DFT results

[HSE] ordered CuGaSe1.5S0.5 [No. 5], (110) facet, Se termination above Ga, from the bulk band edges: ionization potential (IP) = 5.68 eV
[r²SCAN+U] La5Mo2O12 [P1], (010) surface, ending in 3 O (out of 4 O) over 2 La, from the bulk band edges: ionization potential (IP) = 3.96 eV